First-principles data

crystal  case  theory  remark  result
gas-phase protolysis TaH2(NH2)Cp2 + NH3 → TaH(NH2)2Cp2 + H2  -  r²SCAN-D4//ωB97X-D3(BJ)  the same calculation in ωB97M-V missed its lab check on activation energies  ΔH‡ (298 K, singlet path, vs. separated reactants) 100.1 kJ/mol
gas-phase ligand exchange TaH3Cp2 + SiH2Cl2 → TaH2Cp2Cl + SiH3Cl  -  PBE0-D3(BJ)//ωB97X-D3(BJ)  not checked against measurements; part of the path wasn't followed, so the barrier may be higher  ΔH‡ (298 K, singlet path, vs. separated reactants) 75.3 kJ/mol
gas-phase protolysis Nb((CH3)3CN)(N(CH3)2)3 + (CH3)3CNH2 → Nb((CH3)3CNH)((CH3)3CN)(N(CH3)2)2 + HN(CH3)2  -  r²SCAN-D4//ωB97X-D3(BJ)  the same calculation in ωB97M-V missed its lab check on activation energies  ΔH‡ (298 K, singlet path, vs. separated reactants) 8.9 kJ/mol
the gas-phase ligand exchange Ti(CH3)Cl3 + Zn(C2H5)2 → Ti(C2H5)Cl3 + Zn(C2H5)(CH3)  -  PW6B95-D3(BJ)//ωB97X-D3(BJ)  not checked against measurements; a lower saddle may exist  ΔH‡ (298 K, singlet path, vs. separated reactants) 10.1 kJ/mol
gas-phase reaction of the rhodium amidinate complex Rh(Me-amd)(CO)2 with atomic bromine to form Rh(CH3NC(CH2)NCH3)(CO)2 and HBr  Me-amd: N,N'-dimethylacetamidinate  PBE0-D3(BJ)//ωB97X-D3(BJ)  the same calculation in ωB97M-V missed its lab check on activation energies; the saddle lies below the separated products  enthalpy barrier at 298 K with respect to the free reactants on the doublet potential energy surface 16.2 kJ/mol
gas-phase protolysis Ti(CH3)(NH2)Cp2 + NH3 → Ti(NH2)2Cp2 + CH4  -  PW6B95-D3(BJ)//ωB97X-D3(BJ)  the same calculation in ωB97M-V missed its lab check on activation energies  ΔH‡ (298 K, singlet path, vs. separated reactants) 139.4 kJ/mol
ligand-exchange pathway from MoOCl4 + GeH4 to MoH(O)Cl3 + GeH3Cl in the gas phase  -  CCSD(T)//ωB97X-D3(BJ)  not checked against measurements; its basis overbinds saddles with such heavy atoms, so the barrier is probably too low  ΔH‡ (298 K, singlet path, vs. separated reactants) 83.4 kJ/mol
gas-phase addition Mo((CH3)3CN)2Cl2 + CH3OH → Mo((CH3)3CNH)((CH3)3CN)(CH3O)Cl2  -  r²SCAN-D4//ωB97X-D3(BJ)  not checked against measurements  ΔH‡ (298 K, singlet path, vs. separated reactants) 25.0 kJ/mol
gas-phase protolysis Ti(NH2)2CpCl + NH3 → Ti(NH2)3Cp + HCl  -  PW6B95-D3(BJ)//ωB97X-D3(BJ)  the same calculation in ωB97M-V missed its lab check on activation energies; the saddle lies below the separated products; a lower saddle may exist  ΔH‡ (298 K, singlet path, vs. separated reactants) 96.5 kJ/mol
the gas-phase protolysis SiH(OCH3)3 + H2 → SiH2(OCH3)2 + CH3OH  -  ωB97M-V//ωB97X-D3(BJ)  this method missed its lab check on activation energies  ΔH‡ (298 K, singlet path, vs. separated reactants) 216.2 kJ/mol
ligand-exchange pathway from Ti(CH3)Cl3 + SiH(CH3)3 to TiH(CH3)Cl2 + SiCl(CH3)3 in the gas phase  -  PBE0-D3(BJ)//ωB97X-D3(BJ)  not checked against measurements  ΔH‡ (298 K, singlet path, vs. separated reactants) 87.2 kJ/mol
gas-phase reaction CH3CH2N(CH3)CH3 → HN(CH3)2 + C2H4  -  PBE0-D3(BJ)  the same calculation in ωB97M-V missed its lab check on main-group barriers  ΔH‡ at 298 K for one step 262.5 kJ/mol; entropy of activation at 298 K and 1 bar for a single step -3 J/(mol K)